Simulation summary

Q: What does TASK give for barium gold phosphide (Ba2AuP) (No. 160) (remark: doubtful)?
A: The reciprocal of the direction-averaged inverse hole effective mass is 4.230 mₑ.

Task: estimate the DFT (PBEsol) result for BaSrZnB2O6 (Cm).
Answer: reciprocal of the direction-averaged inverse hole effective mass 1.221 mₑ, Voigt–Reuss–Hill shear modulus 38.91 GPa, polycrystalline Young's modulus (Hill) 102.1 GPa, Hill-averaged Poisson ratio 0.312 and v_L (polycrystal) 5.252 km/s

Task: estimate the DFT (r2SCAN) result for Rb2Li2CaZnSe4 (C222).
Answer: reciprocal of the direction-averaged inverse hole effective mass 0.999 mₑ

Task: estimate the DFT (PBEsol) result for calcium titanium platinum oxide (Ca2TiPtO6) (No. 87) (remark: doubtful).
Answer: reciprocal of the direction-averaged inverse hole effective mass 1.903 mₑ

Task: estimate the DFT (PBEsol) result for LaLuO3 (P-6m2).
Answer: reciprocal of the direction-averaged inverse hole effective mass 1.742 mₑ, Voigt–Reuss–Hill shear modulus 39.26 GPa, polycrystalline Young's modulus (Hill) 105.3 GPa, c11 144.7 GPa and c12 94.72 GPa

Task: estimate the r2SCAN+SOC result for barium calcium silver arsenide (BaCaAg2As2) (No. 164) (remark: doubtful: the gap is so narrow that the bands may be inverted).
Answer: reciprocal of the direction-averaged inverse hole effective mass 0.048 mₑ

Task: estimate the HSE06+D3(BJ) result for AlGa3TeSe2S (No. 6).
Answer: reciprocal of the direction-averaged inverse hole effective mass 0.330 mₑ, Voigt–Reuss–Hill shear modulus 21.38 GPa, polycrystalline Young's modulus (Hill) 53.22 GPa, maximum zone-centre phonon frequency ω_max of the modelled cell 442.3 cm-1, mixing energy relative to Ga4TeSe2S and Al4TeSe2S in the Pm structure 3.394 meV atom⁻¹ and Hill-averaged Poisson ratio 0.244

Q: What does DFT (PBEsol) give for indium gallium phosphide (InGa4P5) (No. 160)?
A: The reciprocal of the direction-averaged inverse hole effective mass is 0.250 mₑ.

Task: estimate the DFT (PBEsol) result for ScPOTeSe2 (No. 1).
Answer: reciprocal of the direction-averaged inverse hole effective mass 0.709 mₑ, Voigt–Reuss–Hill shear modulus 9.36 GPa, polycrystalline Young's modulus (Hill) 24.78 GPa, Hill-averaged Poisson ratio 0.323 and v_L (polycrystal) 2.934 km/s

Q: What does DFT (PBEsol) give for lithium thallium chloride (LiTlCl2) (No. 63)?
A: The reciprocal of the direction-averaged inverse hole effective mass is 1.024 mₑ.

Task: estimate the DFT (r2SCAN) result for AuSbS2 (P-1).
Answer: reciprocal of the direction-averaged inverse hole effective mass 0.501 mₑ, Voigt–Reuss–Hill shear modulus 9.09 GPa, polycrystalline Young's modulus (Hill) 23.62 GPa, Hill-averaged Poisson ratio 0.300, v_L (polycrystal) 2.350 km/s and v_t (polycrystal) 1.257 km/s

Q: What does r2SCAN+D4 give for KBa2TlI6 (R3)?
A: The reciprocal of the direction-averaged inverse hole effective mass is 4.125 mₑ.

Task: estimate the PBEsol+D3 result for Zn2Ge2P3Sb (No. 5).
Answer: reciprocal of the direction-averaged inverse hole effective mass 0.141 mₑ

Task: estimate the DFT (r2SCAN) result for K2Na2Mg3ZnP4 (No. 42) (remark: doubtful).
Answer: reciprocal of the direction-averaged inverse hole effective mass 0.741 mₑ

Q: What does DFT (PBEsol) give for Pb6SeSTe4 (No. 12) (remark: doubtful)?
A: The reciprocal of the direction-averaged inverse hole effective mass is 0.105 mₑ.

Task: estimate the DFT (LDA) result for PbZn2HgSe2Te2 (No. 8).
Answer: reciprocal of the direction-averaged inverse hole effective mass 0.627 mₑ, Voigt–Reuss–Hill shear modulus 11.84 GPa, polycrystalline Young's modulus (Hill) 31.87 GPa, Hill-averaged Poisson ratio 0.346 and v_L (polycrystal) 2.661 km/s

Task: estimate the DFT (PBEsol) result for barium lutetium sulfide (Ba3Lu2S6) (No. 139).
Answer: reciprocal of the direction-averaged inverse hole effective mass 0.661 mₑ, Voigt–Reuss–Hill shear modulus 21.21 GPa, polycrystalline Young's modulus (Hill) 55.88 GPa, c11 87.53 GPa and c12 45.94 GPa

Q: What does r2SCAN+SOC give for Rb2In4IClBr4 (Cmmm)?
A: The reciprocal of the direction-averaged inverse hole effective mass is 0.524 mₑ.

Q: What does DFT (PBEsol) give for SrScAlTeSe3 (No. 39)?
A: The reciprocal of the direction-averaged inverse hole effective mass is 0.579 mₑ, the Voigt–Reuss–Hill shear modulus is 15.11 GPa, the polycrystalline Young's modulus (Hill) is 39.01 GPa, the Hill-averaged Poisson ratio is 0.291 and the v_L (polycrystal) is 3.417 km/s.

Task: estimate the r2SCAN+rVV10 result for In2Ga2AlAs2Sb3 (No. 8).
Answer: reciprocal of the direction-averaged inverse hole effective mass 0.091 mₑ and mixing energy relative to Ga4AlAs2Sb3 and In4AlAs2Sb3 in the Cm structure 3.824 meV atom⁻¹

Task: estimate the DFT (r2SCAN) result for Rb2PbF2Cl2 (I4/mmm).
Answer: reciprocal of the direction-averaged inverse hole effective mass 0.641 mₑ

Task: estimate the DFT (PBEsol) result for CaPdO3 (P6322) (remark: doubtful).
Answer: reciprocal of the direction-averaged inverse hole effective mass 2.896 mₑ

Q: What does DFT (r2SCAN) give for lanthanum indium sulfide (LaInS2) (No. 166)?
A: The reciprocal of the direction-averaged inverse hole effective mass is 0.325 mₑ.

Q: What does r2SCAN+D3(BJ) give for lutetium scandium indium nitride (Lu2Sc2InN5) (No. 160)?
A: The reciprocal of the direction-averaged inverse hole effective mass is 0.428 mₑ.

Task: estimate the vdW-DF-cx result for strontium lanthanum fluoride (SrLa2F8) (No. 12) (remark: doubtful).
Answer: reciprocal of the direction-averaged inverse hole effective mass 1.944 mₑ

Task: estimate the DFT (r2SCAN) result for cesium scandium sulfide (CsScS2) (No. 166).
Answer: reciprocal of the direction-averaged inverse hole effective mass 0.543 mₑ

Task: estimate the mTASK result for LiNbO3-type magnesium titanate (No. 161).
Answer: reciprocal of the direction-averaged inverse hole effective mass 2.095 mₑ

Task: estimate the r2SCAN+rVV10 result for InAl3Ga3P4Sb3 (No. 8).
Answer: reciprocal of the direction-averaged inverse hole effective mass 0.309 mₑ and mixing energy relative to InGa6P4Sb3 and InAl6P4Sb3 in the Cm structure 2.286 meV atom⁻¹

Task: estimate the DFT (r2SCAN) result for In7P4As3 (No. 160).
Answer: reciprocal of the direction-averaged inverse hole effective mass 0.104 mₑ

Q: What does DFT (PBEsol) give for CaAl2S4 (I422) (remark: doubtful)?
A: The reciprocal of the direction-averaged inverse hole effective mass is 1.086 mₑ.

Task: estimate the MGGAC result for InGaSSe (No. 160).
Answer: reciprocal of the direction-averaged inverse hole effective mass 0.443 mₑ

Task: estimate the MS1 result for Al8NP7 (No. 115).
Answer: reciprocal of the direction-averaged inverse hole effective mass 0.526 mₑ